DFT results

When a Mo_i (q = 0) center in In3MoZr4 (#123) (32-atom simulation cell) is calculated with DFT-LDA, the density of states within about 0.4 eV of the Fermi energy is 0.618 states/eV per atom.
We ran r2SCAN+D3(BJ) on the (110) Al2SiSe surface (#122) (8.0 Å thick) and found that its electron affinity χ is 4.23 eV.
We ran r2SCAN meta-GGA on Fe5GaAl2 (I4/mmm) (remark: doubtful: it relaxed to a cell whose proportions differ from the given one's by over 8%) and found that its density of states within about 0.4 eV of the Fermi energy is 0.647 states/eV per atom, its spin polarisation of the electronic states near the Fermi level is -42.41 % and its max. atomic spin moment ms is 2.765 μ_B.
We ran r2SCAN+rVV10 on V6CrMo4In (Imm2) and found that its calculated energy gap is 0.00 eV.
We ran DFT-LDA on a V_Ga (q = 0) center (next to 10 Ga and 2 Mg) in Ga5Mg (#155) (supercell of 24 atoms, under gallium-rich conditions) (remark: doubtful: it includes the strain energy of another functional's geometry) and found that its defect formation energy is 0.33 eV.
We ran r2SCAN meta-GGA on the (10-10) surface of Sc2Co3Ga (P63/mmc) (4.3 Å film) and found that its density of states within about 0.2 eV of the Fermi energy is 0.543 states/eV per atom, its spin polarisation of the electronic states near the Fermi level is -28.60 % and its max. atomic spin moment ms is 1.919 μ_B.
When alpha-GeTe (R3m) is calculated with LDA+U (remark: doubtful: the k-points may have missed a band edge, or a crossing of bands), the calculated widest DOS gap near the Fermi level EF is 0.695 eV and the calculated electronic gap between occupied and empty levels is 0.695 eV. As measured, it has an optical gap of 0.8 eV (crystalline, approximate absorption edge, probably Burstein-shifted above the true gap).
We ran SevenNet-0 (machine-learned potential) on Cu2Ni7La3 (#12) and found that its formation enthalpy is -0.32 eV atom⁻¹.
We ran DFT (PBEsol) on ZrY2CaAs4 (#10) and found that its density of states within about 0.4 eV of the Fermi energy is 0.183 states/eV per atom.
We ran DFT (PBEsol) on the (010) Co2Cr surface (#63) (12.8 Å thick) and found that its surface energy γ is 3.47 J m-2.
When a sheet of PtInF6 (C2/m) (2 layers) is calculated with r2SCAN+D3(BJ) (remark: doubtful: the average over energy may be far from the value at the Fermi level itself, and can even change the other way), the density of states within about 0.2 eV of the Fermi energy is 0.635 states/eV per atom.
When the (100) surface of Cd4HgSe5 (I-4m2) (6.5 Å film) is calculated with DFT-LDA (remark: doubtful: it includes the strain energy of another functional's geometry), the surface energy γ is 0.49 J m-2.